Calculated properties

An O atom (bonded to 1 In, 2 Ga and 1 Zn at 1.87 to 2.26 Å) in InGaZnO4 in the amorphous phase (quenched, defect-free, sample ID 5) was studied in HSE06 on r2SCAN geometries (remark: such values missed their lab check; a learned potential made the glass; the sign means little, as η is near 1), where its nuclear quadrupole coupling constant C_Q of ¹⁷O equals -2.10 MHz.